DFT results

Task: estimate the r2SCAN meta-GGA result for YNiSn intermetallic (Pnma, no. 62) (structure optimized with r2SCAN, axes chosen so that c > a > b).
Answer: product of bulk resistivity and electron mean free path for current along a, with constant mean free path 21.9 ×10⁻¹⁶ Ω m², resistivity–mean free path product for transport along b, constant-λ approximation 11.9 ×10⁻¹⁶ Ω m², (ρ₀λ)_c, constant mean free path 24.6 ×10⁻¹⁶ Ω m² and ρλ product (constant mean free path, from the direction-averaged conductivity) 17.6 ×10⁻¹⁶ Ω m²